First-principles data

Hf3S5Te (P3m1), +2.4% biaxial strain in the (0001) plane | rev-vdW-DF2 | N(E) within ~0.2 eV of E_F 0.229 states/eV per atom | strain energy 10.61 meV/atom | mean in-plane stress (negative in compression) 3.018 GPa
Rb2TiCl5 (P4/mmm) | SevenNet-l3i5 (machine-learned potential) | isotropic shear modulus μ (Hill approximation) 4.40 GPa | isotropic Young's modulus in the Voigt–Reuss–Hill (VRH) scheme 11.62 GPa | second-order elastic constant C11 18.31 GPa | second-order elastic constant C12 1.77 GPa | second-order elastic constant C13 5.99 GPa | second-order elastic constant C33 44.00 GPa
NdRh6Ge4 (P-6m2), at 4 GPa | LDA (VWN) | N(E) within ~0.4 eV of E_F 1.947 states/eV per atom
NaLiGaSbS4 (P2/m) | r2SCAN | conduction-band effective mass 0.46 m_0
HfCr4In3 (P4/mmm) | PBEsol+DMFT | long-time d-shell moment in the paramagnet (maximum over sites) 3.784 Bohr magnetons | largest instantaneous d-shell moment m_inst 3.966 Bohr magnetons
Sc2Si3 (Immm) | PBEsol | N(E) within ~0.2 eV of E_F 0.250 states/eV per atom
ZrGaNi6 (P4/mmm) | MACE-MPA-0 (machine-learned potential) | isotropic shear modulus μ (Hill approximation) 78.28 GPa | isotropic Young's modulus in the Voigt–Reuss–Hill (VRH) scheme 204.7 GPa | second-order elastic constant C11 285.9 GPa | second-order elastic constant C12 102.2 GPa | second-order elastic constant C13 141.6 GPa | second-order elastic constant C33 250.2 GPa
CdO (P63/mmc) | r²SCAN+SOC | N(E) within ~0.2 eV of E_F 0.154 states/eV per atom | ⟨v_F⟩ 1.888 10⁵ m/s